| Compound | Theory | Interface energy [J/m²] |
|---|---|---|
| Ru/InGaP2(001) | r2SCAN meta-GGA | 0.63 |
| ErAu/AlP(001) | r2SCAN meta-GGA | 0.15 |
| ScAl3/AlGaAs2(001) | r2SCAN meta-GGA | 0.35 |
| Mg5Ga2 on β-Ga2O3(100) | r2SCAN meta-GGA | -1.73 |
| Y3Si5 on Si(001), with segregated Se | r2SCAN meta-GGA | 0.68 |
| OsO2/ZnO(0001) | r2SCAN meta-GGA | 0.68 |
| ZrB12 on Ge(110) | r2SCAN meta-GGA | 1.30 |
| AuCu on AlAs(001) | r2SCAN meta-GGA | 0.65 |
| YRh2 on Ge(111) | r2SCAN meta-GGA | -0.03 |
| RhSn2/AlN(0001) | r2SCAN meta-GGA | 1.97 |
| Zr2Co on c-BN(001) | r2SCAN meta-GGA | 2.90 |
| WIr3/4H-SiC(0001) | r2SCAN meta-GGA | 0.95 |
| LaRh3 on diamond(111) | r2SCAN meta-GGA | 3.18 |
| Cd/3C-SiC(001) | r2SCAN meta-GGA | 1.81 |
| PtZn/SiGe(110) | r2SCAN meta-GGA | 0.35 |
| ZrW2/InGaP2(110) | r2SCAN meta-GGA | -0.10 |
| La3In/3C-SiC(001) | r2SCAN meta-GGA | 1.19 |
| Nb/BAs(001) | r2SCAN meta-GGA | 0.16 |
| ScGa/AlN(0001) | r2SCAN meta-GGA | 1.50 |
| VNi2/α-Ga2O3(0001) | r2SCAN meta-GGA | 1.54 |
| Pt on Ge(111) | r2SCAN meta-GGA | -2.09 |
| Ta2Si/Si(001), with Ir segregated at the interface | r2SCAN meta-GGA | 1.02 |
| CaAu5/Si(111) | r2SCAN meta-GGA | 0.16 |
| MoNi4 on CdS(10-10) | r2SCAN meta-GGA | 0.89 |
| IrSn2/Ge(001) | r2SCAN meta-GGA | 0.85 |
| HfSi2/InGaAs2(001) | r2SCAN meta-GGA | 0.16 |
| Pt3Zn/Si(111) | r2SCAN meta-GGA | -1.65 |
| Mo2C/AlGaN2(10-10) | r2SCAN meta-GGA | 2.27 |
| Hf5Sn3/Ge(001) | r2SCAN meta-GGA | 0.21 |
| TaPd2 on AlGaN2(0001) | r2SCAN meta-GGA | 1.55 |
| HfPd3/6H-SiC(0001) | r2SCAN meta-GGA | 1.59 |
| C49-TiSi2/BeTe(001) | r2SCAN meta-GGA | 0.53 |